At the r2SCANh level, In2Ti2O7 (Fd-3m) shows a formation energy per atom of -2.57 eV per atom.
According to r2SCAN+rVV10, PdV2S6 (C2/m) has a D_calc of 4.21 g/cm^3, an energy above the lowest-energy combination of other phases of 70 meV/atom, a cohesive energy (E_coh) of 4.39 eV per atom and a D(EF) of 0.15 per eV per atom.